Computed values

Calculations on BaBiNbO6 [P-31c] with r2SCAN shifted to the HSE06 gap yield a direct absorption onset at α = 1 μm⁻¹ of 3.05 eV, a calculated onset–gap separation (E_onset − E_gap) of 0.20 eV, a direct absorption onset at α = 10 μm⁻¹ of 3.78 eV, a direct absorption coefficient at 589 nm of 0.00 per μm and a maximum theoretical PV efficiency for a 0.5-micrometer-thick absorber (direct absorption only) of 4.0 %. Calculations on Sr4AsCl5 [C2/m] with r2SCAN+rVV10 shifted to the HSE06 gap yield a direct absorption onset at α = 1 μm⁻¹ of 2.95 eV, a calculated onset–gap separation (E_onset − E_gap) of 0.07 eV, a direct absorption onset at α = 10 μm⁻¹ of 3.51 eV, a direct absorption coefficient at 589 nm of 0.00 per μm and a maximum theoretical PV efficiency for a 0.5-micrometer-thick absorber (direct absorption only) of 4.8 %. Calculations on AgMn(SeO4)2 [P-1] with r2SCAN shifted to the HSE06 gap yield a direct absorption onset at α = 1 μm⁻¹ of 3.81 eV, a calculated onset–gap separation (E_onset − E_gap) of 0.80 eV, a direct absorption onset at α = 10 μm⁻¹ of 4.45 eV, a direct absorption coefficient at 589 nm of 0.00 per μm and a maximum theoretical PV efficiency for a 0.5-micrometer-thick absorber (direct absorption only) of 1.0 %. With r2SCAN shifted to the HSE06 gap, we obtain for Np2AcCs3O9 [P-3m1] a direct absorption onset at α = 1 μm⁻¹ of 4.03 eV, a calculated onset–gap separation (E_onset − E_gap) of 0.57 eV, a direct absorption onset at α = 10 μm⁻¹ of 4.13 eV, a direct absorption coefficient at 589 nm of 0.00 per μm and a maximum theoretical PV efficiency for a 0.5-micrometer-thick absorber (direct absorption only) of 0.1 %. With r2SCAN+rVV10 shifted to the HSE06 gap, we obtain for C8H20Cu4N2O18P4 [P-1] a direct absorption onset at α = 1 μm⁻¹ of 4.36 eV, a calculated onset–gap separation (E_onset − E_gap) of 0.33 eV, a direct absorption onset at α = 10 μm⁻¹ of 4.47 eV, a direct absorption coefficient at 589 nm of 0.00 per μm and a maximum theoretical PV efficiency for a 0.5-micrometer-thick absorber (direct absorption only) of 0.0 %. With r2SCAN+U+rVV10 shifted to the HSE06 gap, we obtain for NiKBr3 [P6_3/mmc] a direct absorption onset at α = 1 μm⁻¹ of 3.69 eV, a calculated onset–gap separation (E_onset − E_gap) of 0.13 eV, a direct absorption onset at α = 10 μm⁻¹ of 3.87 eV, a direct absorption coefficient at 589 nm of 0.00 per μm and a maximum theoretical PV efficiency for a 0.5-micrometer-thick absorber (direct absorption only) of 0.6 %. Calculations on PbKCsF6 [P312] with r2SCAN shifted to the HSE06 gap yield a direct absorption onset at α = 1 μm⁻¹ of 6.15 eV, a calculated onset–gap separation (E_onset − E_gap) of 0.30 eV, a direct absorption onset at α = 10 μm⁻¹ of 6.38 eV, a direct absorption coefficient at 589 nm of 0.00 per μm and a maximum theoretical PV efficiency for a 0.5-micrometer-thick absorber (direct absorption only) of 0.0 %. Calculations on Rb2HgZr3O8 [R3m] with r2SCAN shifted to the HSE06 gap yield a direct absorption onset at α = 1 μm⁻¹ of 3.95 eV, a calculated onset–gap separation (E_onset − E_gap) of 0.03 eV, a direct absorption onset at α = 10 μm⁻¹ of 4.30 eV, a direct absorption coefficient at 589 nm of 0.00 per μm and a maximum theoretical PV efficiency for a 0.5-micrometer-thick absorber (direct absorption only) of 0.0 %. Calculations on C14H32Cl8Fe2N4O6 [P-1] with r2SCAN+rVV10 shifted to the HSE06 gap yield a direct absorption onset at α = 1 μm⁻¹ of 3.44 eV, a calculated onset–gap separation (E_onset − E_gap) of 0.03 eV, a direct absorption onset at α = 10 μm⁻¹ of 3.99 eV, a direct absorption coefficient at 589 nm of 0.00 per μm and a maximum theoretical PV efficiency for a 0.5-micrometer-thick absorber (direct absorption only) of 0.6 %. With r2SCAN+U+rVV10 shifted to the HSE06 gap, we obtain for MnMgPbBr6 [P-31c] a direct absorption onset at α = 1 μm⁻¹ of 4.08 eV, a calculated onset–gap separation (E_onset − E_gap) of 0.08 eV, a direct absorption onset at α = 10 μm⁻¹ of 4.30 eV, a direct absorption coefficient at 589 nm of 0.00 per μm and a maximum theoretical PV efficiency for a 0.5-micrometer-thick absorber (direct absorption only) of 0.0 %. Calculations on NbLiTe3O12 [P2] with r2SCAN shifted to the HSE06 gap yield a direct absorption onset at α = 1 μm⁻¹ of 4.21 eV, a calculated onset–gap separation (E_onset − E_gap) of 0.56 eV, a direct absorption onset at α = 10 μm⁻¹ of 4.91 eV, a direct absorption coefficient at 589 nm of 0.00 per μm and a maximum theoretical PV efficiency for a 0.5-micrometer-thick absorber (direct absorption only) of 0.0 %. Calculations on BeLi2GeSe4 [I-4] with r2SCAN shifted to the HSE06 gap yield a direct absorption onset at α = 1 μm⁻¹ of 3.28 eV, a calculated onset–gap separation (E_onset − E_gap) of 0.42 eV, a direct absorption onset at α = 10 μm⁻¹ of 3.42 eV, a direct absorption coefficient at 589 nm of 0.00 per μm and a maximum theoretical PV efficiency for a 0.5-micrometer-thick absorber (direct absorption only) of 2.0 %.